crystal & case & theory & remark & outward kinetic energy left to the O once it has escaped (estimated after a recoil of 11.03 eV) [eV] & outward kinetic energy left to the O once it has escaped (estimated after a recoil of 11.77 eV) [eV] & outward kinetic energy left to the O once it has escaped (estimated after a recoil of 13.8 eV) [eV] \\
\hline
aminated monoclinic HfO2(001), with 3.8 bridging NH2 and 3.8 bridging OH per nm² & recoil ejection of O from the surface, kick along the outward normal to the O atom, which has 2 O-Hf bonds to the surface and lies 1.25 Å below the highest atom, 1.06 nm² cell at 0 K & r2SCAN molecular dynamics & not checked against measurements & 0.21 & 0.94 & 2.82 \\